Computed values

Formula  System  Theory  Shortest bond length from Al to the ligand's phosphoryl O [Å]  Longest bond length from Al to the ligand's phosphoryl O [Å]  Shortest Al–O(aqua) bond length [Å]  max. aluminum–water bond length r(Al–O_w) [Å]
[Al(C2H7O7P2)(H2O)4]²⁺ complex in water  octahedral, singlet, ligand bound by 2 phosphoryl O, protonated at alcohol O and phosphoryl O ×3; ligand, in any protonation state: 1-hydroxyethane-1,1-diphosphonate  B3LYP-D4/C-PCM with no outer waters  1.840  1.888  1.921  1.929